DFT results

When a Ga atom (bonded to 4 O; 2.70 Å from the defect) at an O vacancy (charge +2; the missing O was bonded to 1 In, 1 Ga and 1 Zn; nearest metals Zn at 2.3 Å, In at 2.6 Å, Ga at 2.7 Å, Zn at 3.2 Å and In at 3.4 Å) in InGaZnO4 in the amorphous phase is calculated with r2SCAN (remark: not checked against measurements; a learned potential made the glass; without the cell's charged background, about 0.2 eV higher per unit of positive charge; with the core hole its sign may differ), the Ga 1s XPS binding energy shift (initial-state approximation) referenced to the mean of all Ga sites in the defect-free film is -0.38 eV and the change in the atom's initial-state Ga 1s binding energy on introducing the defect is 0.06 eV.
When a Ga atom (bonded to 4 O; 3.59 Å from the defect) at an O vacancy holding one H (charge -1; as H on metal; the missing O was bonded to 3 Ga; nearest metals Ga at 1.1 Å, Ga at 1.6 Å, Ga at 2.5 Å, Ga at 3.1 Å and Ga at 3.4 Å) in Ga2O3 in the amorphous phase is calculated with r2SCAN (remark: not checked against measurements; a learned potential made the glass; metals trap two of the electrons, and in HSE06 such forms are almost never as stable as charge +1; without the cell's charged background, about 0.2 eV higher per unit of positive charge; with the core hole its sign may differ), the Ga 1s XPS binding energy shift (initial-state approximation) referenced to the mean of all Ga sites in the defect-free film is 0.46 eV and the change in the atom's initial-state Ga 1s binding energy on introducing the defect is 0.15 eV.